DFT results

## trigonal W3MoS4Se2Te2 (P3m1), neutral S vacancy (V_S) (site 4 of 4), 36-atom cell, μ_i = μ_i(pure element)
r2SCAN-L results
remark: doubtful: it includes the strain energy of another functional's geometry
formation energy: 3.58 eV

## rhombohedral V2CS (R-3m)
r2SCAN meta-GGA results
bulk modulus: 193 GPa

## rhombohedral Ba3Si2GeO9 (R-3m)
DFT-LDA results
electron effective mass: 0.39 electron masses

## rhombohedral RuAgBi2O6 (R3), neutral O vacancy (V_O) (site 1 of 2), cell size N_atoms = 30
DFT (PBEsol) results
remark: doubtful: the moment doesn't fit the electron count, so bands are partly filled on this k-mesh
density of states within about 0.4 eV of the Fermi level: 0.414 states/eV per atom
spin polarisation near the Fermi level: -14.56 %
net spin moment of the cell: 2.039 μB
largest spin moment on one atom: 1.103 μB